Formula	Space group	Theory	Remark	BeSe–BeS mixing energy (P3̄m1 endmembers as reference) [meV/atom]
Be₃SeS₂	C2/m, No. 12	SOGGA11	doubtful: it includes the strain energy of another functional's geometry	-1.064